Simulation summary

formula & case & functional & remark & segregation energy at the most stable site, relative to the most stable site in bulk Ru (negative = bound) [eV] \\
\hline
P at the (10-12)[1-210] symmetric tilt grain boundary in hcp Ru & 1.46 solute atoms per nm² & DFT (r2SCAN) & this method missed its lab check & -1.50 \\